1. RbMnCrSe3 (P21/m): r²SCAN Néel temperature 265 K, spin wave (SW) bandwidth WSW 137 meV